Simulation summary

[DFT (PBE)] ilmenite-type LiAsO3 in R-3: cell parameter a = 4.894 angstrom, length of lattice vector c = 14.49 angstrom; vs measured: a = 4.808, c = 14.21 Å (trigonal)
[DFT (PBE)] Mg2TiSiO6 in Cm, neutral Mg vacancy (6-fold site), 30-atom cell: average outward displacement of the defect's nearest neighbors = 0.065 angstrom, maximum host-atom displacement = 0.187 angstrom
[HSE06 hybrid DFT] trigonal Ga2AlBAs4(11-20) surface in P3m1, 9.6 Å slab: electron affinity χ = 3.85 eV
[AM05] orthorhombic Si3C2Ge in Pmm2, substitutional boron on the silicon site (site 2 of 4), substituted fraction x = 1/12: density of states within about 0.4 eV of the Fermi energy = 0.112 states/eV per atom
[r2SCAN+rVV10] SnO2 in P3221, (0001) surface, 12.5 Å film: electron affinity χ = 5.37 eV; vs measured: SnO2 (P42/mnm): electron affinity = 4.8 eV
[MACE-MPA-0 (machine-learned potential)] orthorhombic RhCoNi3 in Imm2: arithmetic mean of the Voigt and Reuss shear moduli = 102.2 GPa, Hill-averaged Young's modulus = 264.7 GPa, highest zone-center phonon frequency of the computed cell = 233.9 cm⁻¹, mixing energy relative to RhCo4 and RhNi4 in the Immm structure = 2.188 meV/atom, Hill-averaged Poisson ratio = 0.296, isotropic aggregate VP = 6.073 km/s
[DFT (PBEsol)] rhombohedral Ru2NiCu in R-3m: density of states within about 0.2 eV of the Fermi energy = 1.233 states/eV per atom, ⟨vF⟩ = 3.259 10⁵ m/s
[DFT (PBEsol)] hexagonal Li2Fe3VO8 in P6_3mc, neutral vanadium-on-iron antisite, pure-element reservoirs, 28-atom supercell (remark: doubtful): energy of formation = -3.32 eV